Simulation summary

Compound & Space group & Method & Reflectivity at 450 nm [%] & Reflectivity at 550 nm [%] & Reflectivity at 633 nm [%] & Reflectivity at 650 nm [%] \\
\hline
ZrTaTe$_{4}$ (zirconium tantalum telluride) & C2/m & r2SCAN+rVV10 & 29 & 29 & 37 & 39 \\
intermetallic Sr$_{2}$AuGa$_{3}$Sn$_{4}$ & P$\bar{4}$m2 & DFT-r2SCAN & 59 & 63 & 59 & 59 \\
Rh5PtGa4 & P4/mmm & DFT-r2SCAN & 51 & 53 & 55 & 55 \\
intermetallic Ta$_{5}$Rh$_{4}$Pd & P4/mmm & DFT-r2SCAN & 57 & 58 & 54 & 53 \\